First-principles data

crystal  symmetry  case  theory  remark  result
Co5Si  Cmmm  -  MACE-MPA-0 (machine-learned potential)  -  softest optical mode frequency at q = 0 (negative if unstable) 143.6 cm^-1
GaAl4As4Sb  Imm2  -1.5% biaxial strain in the (001) plane  LC-ωPBE  doubtful: the k-mesh, or the interpolation on it, may be too coarse  calculated direct gap Eg,dir 7.469 eV
AsNi5Zr  P4/mmm  -  HSE06  doubtful: it includes the strain energy of another functional's geometry  E_form -0.4 eV/atom
ZrTa5B6  C2/m  -  PBEsol  -  electronic density of states near the Fermi level (within about 0.4 eV) 0.211 states/eV per atom